Computed values

Compound, Space group, System, Functional, Remark, A_iso(⁸⁹Y) [MHz], ⁸⁹Y dipolar hyperfine coupling constant T (A∥ = A_iso + 2T) [MHz]
cubic yttrium oxide, "Ia-3, cubic", "Ge–vacancy complex (Ge_Y–v_O), charge 0, spin 1/2, on the Y site with 6 O at a mean 2.28 Å, about C1 symmetry, nucleus: Y with 5 O at 2.21 to 2.30 Å, 3.79 Å from the atom with the most spin", DD-PBE0 on HSE06 geometries, this charge is never the stable one; the isotropic part lacks core polarization, -54.6, -4.96